First-principles data

Task: estimate the HSE06 (partly with r2SCAN force constants) + T-matrix and Boltzmann transport result for Li_In in zinc-blende InAs [F-43m, No. 216] (1E20 defects/cc, defect charge -2, free-carrier scattering off) (remark: the same calculation in r2SCAN missed its lab check on dopants that give free carriers; the defect's scattering is probably a little low; the change in the bonds probably reaches beyond the atoms calculated).
Answer: defect contribution to the mean phonon scattering rate at 0.5 THz 0.19 ns⁻¹, defect contribution to the mean phonon scattering rate at 1 THz 5.3 ns⁻¹, defect contribution to the mean phonon scattering rate at 1.5 THz 40 ns⁻¹ and defect contribution to the mean phonon scattering rate at 2 THz 70 ns⁻¹